First-principles data

Compound  Space group  System  Functional  Remark  Result
beta-Si3N4  P63/m  interstitial H, net spin 1 μB at charge 0 and 0 μB at charge -1, in a metastable form at charge -1  DFT (r2SCAN)  one charge is never the lowest (negative U); one vibration describes it poorly; such values missed their lab check  Huang-Rhys parameter for charge state 0, from the relaxed geometry of charge state -1 34; energy of the effective phonon mode at charge 0, 1D configuration coordinate for the 0/-1 transition 52 meV; Huang-Rhys parameter for charge state -1, from the relaxed geometry of charge state 0 16; energy of the effective phonon mode at charge -1, 1D configuration coordinate for the 0/-1 transition 94 meV; 0 K emission peak width (FWHM) for capture of a CBM electron by the 0 charge state 0.44 eV
quartz (SiO₂)  P3₂21  point defect Irᵢ, total magnetic moment 0 μB for q = -1 and 1 μB for q = -2, metastable configuration at q = -2  hybrid DFT (HSE06)  one vibration describes it poorly; from an extrapolated curve; such values missed their lab check  Huang-Rhys parameter for charge state -2, from the relaxed geometry of charge state -1 110
m-HfO₂  -  point defect V_Hf, net magnetization 0 μB (q = 0), 1 μB (q = -1)  hybrid DFT (HSE06)  a lower electronic state was found; one vibration describes it poorly; such values missed their lab check  Huang-Rhys parameter for charge state 0, from the relaxed geometry of charge state -1 37; energy of the effective phonon mode at charge 0, 1D configuration coordinate for the 0/-1 transition 63 meV; Huang-Rhys parameter for charge state -1, from the relaxed geometry of charge state 0 130; energy of the effective phonon mode at charge -1, 1D configuration coordinate for the 0/-1 transition 28 meV